First-principles data

## Sn2Se3 (10-11) surface [R-3c], d_slab = 5.8 Å
hybrid DFT (HSE06) results
computed band gap: 1.0 eV

## MnRh5In4 (101) surface [P4/mmm], d_slab = 9.3 Å
DFT (r2SCAN) results
work function φ: 3.8 eV

## CoTi2Ge2 [P4/mbm], (100) surface, 6.1 Å film
SOGGA results
work function φ: 4.1 eV

## LaRuSn3 [I4mm], Sb_Sn center (6-fold site), 1 out of 15
DFT (r2SCAN) results
lattice parameter along the a axis: 4.773 angstrom
c-axis lattice parameter: 11.05 angstrom
average bond length at the dopant site (2 nearest neighbors): 2.560 angstrom
per-atom volume change ΔV/V0: -0.005 %

## Hf5CdSi4 [P1], near configuration
hybrid DFT (HSE06) results
remark: doubtful: it includes the strain energy of another functional's geometry
energy change ΔE on forming the pair from isolated defects: 1.461 eV

## In5GaP4As2 [P-4m2], V_In^{0} center (next to 4 As), 24-site supercell
hybrid DFT (HSE06) results
computed maximum bandgap in the neighbourhood of the Fermi energy: 0.837 eV
computed highest occupied to lowest unoccupied eigenvalue gap: 0.000 eV

## Ti5Se4 (001) surface [I4/m], d_slab = 6.9 Å
BEEF-vdW results
computed band gap: 0.0 eV

## ordered GeS0.25Se0.5Te0.25 [Pm]
evGW0@r²SCAN results
computed minimum vertical band gap: 1.248 eV

## Ti4Ni7AgAl4 [P-43m]
DFT (r2SCAN) results
remark: doubtful
enthalpy of mixing ΔH_mix from the Fm-3m end members TiAg2Al and TiNi2Al: 33.10 meV/atom

## ScTeSe4 [C2/m], 2D slab, 2 monolayers
rVV10 results
DOS near EF (about ±0.2 eV): 0.480 states/eV per atom

## ScInAl2N4 [C2/m], Pb substituting for Al, 1 in 8
DFT (r2SCAN) results
lattice parameter along the a axis: 10.35 angstrom
lattice constant b: 3.116 angstrom
c-axis lattice parameter: 5.362 angstrom
average bond length at the dopant site (6 nearest neighbors): 2.327 angstrom
per-atom volume change ΔV/V0: 5.299 %

## bcc Cr, Y_Cr center, 1 out of 32
DFT (PBEsol) results
DOS near EF (about ±0.4 eV): 0.770 states/eV per atom

## Cs2Rb2HgBi2 (11-20) surface [R-3m], d_slab = 15.9 Å
r²SCAN+D3(BJ)-ATM results
surface energy σ: 0.3 J m⁻²

## ordered In0.25Al0.75BAs2 [Cm], V_As^{0} center (site 1 of 8), 48-atom supercell, referenced to the pure elements
PET-OMat-S (machine-learned potential) results
formation enthalpy: 0.8 eV

## La2Au3AgSi4 [P-4m2], Pd_Au center (5-fold site), 1 out of 12
SG4 results
DOS near EF (about ±0.4 eV): 0.344 states/eV per atom

## K3Na3As2PH3 [R3]
PET-MAD-S 1.6 (machine-learned potential) results
S-wave velocity of the polycrystalline material: 2.009 km s⁻¹
elastic-constant Debye temperature TD: 232.7 K

## ScZrZn2 [Cmcm]
hybrid DFT (HSE06) results
computed band gap: 0.0 eV

## CrB-type NbB, Pt_Nb center, 1 out of 14
r²SCAN+D3(BJ)+SOC results
substitutional energy: 2.5 eV

## ordered ZnSe0.5Te0.5 [Cm]
DFT (PBEsol) results
remark: without LO-TO splitting
highest-frequency Γ mode without LO–TO splitting: 213 cm⁻¹

## SiSTe [P21/c]
MN12-SX results
absorption edge at α = 10 μm⁻¹: 3.166 eV
reflectance R at λ = 589 nm: 20.13 %
n(589 nm): 2.628
extinction coefficient k at 589 nm: 0.000
n(193 nm): 2.395
extinction coefficient k at 193 nm: 1.728

## TiCu3Al2 [P63/mmc]
hybrid DFT (HSE06) results
DOS near EF (about ±0.4 eV): 0.361 states/eV per atom

## ordered Ba0.5Sr0.5Bi2O4 [Cm]
r²SCAN+D3(BJ) results
remark: doubtful
direction-averaged hole mass mh (harmonic mean): 1.863 m₀

## ordered Mo0.5W0.5Co2Ni [Cmmm]
hybrid DFT (HSE06) results
enthalpy of formation: 0.4 eV/atom

## MnRuNiGa (110) surface [F-43m], d_slab = 8.3 Å
DFT (r2SCAN) results
DOS near EF (about ±0.2 eV): 0.628 states/eV per atom
spin polarization near the Fermi level: 26.10 %
largest on-site spin moment: 3.958 μ_B